When Sn(NMe2)4 adsorbed on Mo(110), with half a layer of O in threefold hollows (2×1) (coverage 0.89 × 10¹⁴ cm⁻², molecular state) is calculated with rev-vdW-DF2, the closest bonding distance of adsorbate N to surface Mo is 2.32 Å.